DFT results

clean Si(001)-(2×1) under −3.0% biaxial strain, reaction Si2H6(g) → Si2H5* + H* (dissociative adsorption) at the two atoms of one dimer (bare Si and bare Si), lateral cell area of 2.22 nm² by r²SCAN+rVV10 -> Si-Si bond length of the newly formed bond in the product 2.34 angstrom, product-state bond length of the newly formed H–Si bond 1.49 angstrom